Task: estimate the r2SCAN result for BaPdWO6 (space group P312).
Answer: formation energy per atom -2.0 eV atom⁻¹

Task: estimate the r²SCAN+U shifted to the HSE06 gap result for MgFeO(PO4) (space group Cc, #9).
Answer: lowest photon energy with direct absorption coefficient α_dir ≥ 1 μm⁻¹ 3.59 eV, theoretical E_onset − E_g 0.02 eV, lowest photon energy with direct absorption coefficient α_dir ≥ 10 μm⁻¹ 3.89 eV, direct-transition absorption coefficient α(589 nm) 0.00 per μm and ideal solar cell efficiency η (thickness L = 0.5 μm, direct absorption) 0.7 %

Task: estimate the r2SCAN result for intermetallic Ba2MgAu4In3 (space group P-4m2, #115).
Answer: ratio of absorption cross-section to particle volume for a small sphere suspended in water at wavelengths of 400 to 700 nm 25 μm²/μm³ and ratio of absorption cross-section to particle volume for a small sphere suspended in water at wavelengths of 700 to 1350 nm 5.2 μm²/μm³

Measurements on CaSnO3 (orthorhombic, Pnma) find a longitudinal speed of sound of 6.97 km/s (polycrystal) and a transverse speed of sound of 4.02 km/s (polycrystal).
Task: estimate the r2SCAN result for the calcium tin oxide CaSnO3 (space group Imma, #74).
Answer: K/μ 2.07, longitudinal elastic wave velocity (v_l) 7.10 km/s, transverse sound velocity 3.85 km/s, average sound velocity 4.29 km/s, θ_D 551 K and glass limit of κ_lat 1.5 W/(m K)

Q: What does r2SCAN give for RuPt3 (space group P4/mmm)?
A: The mean atomic volume is 15 Å³/atom.

Task: estimate the r2SCAN result for intermetallic LaNiPdGa (space group R3m, #160).
Answer: mean atomic volume 20 Å³/atom

Q: What does r2SCAN give for Ti4CoNiAs2 (space group Pm)?
A: The Fermi-level density of states is 0.59 per eV per atom.

Q: What does r2SCAN give for the barium iridium germanide BaIr4Ge6 (space group Fmm2, #42)?
A: The Drude plasma frequency is 2.08 eV, the Fermi-surface rms average of v_F is 4.62 ×10⁵ m/s, the interconnect figure of merit ρλ is 57.4 ×10⁻¹⁶ Ω m², the smallest intraband plasma frequency is 0.74 eV, the max. plasma freq. is 2.99 eV and the ρλ product along the best axis is 29.8 ×10⁻¹⁶ Ω m².